Simulation summary

Crystal & Case & Theory & Remark & min. d(N–Ru), adsorbate N to surface Ru [Å] \\
\hline
DMATMS adsorbed on the bare Ru(101̄0) surface & undissociated, 1.09 molecules/nm² & rev-vdW-DF2 & at best metastable, as a reacted form is lower in r2SCAN+rVV10 & 2.31 \\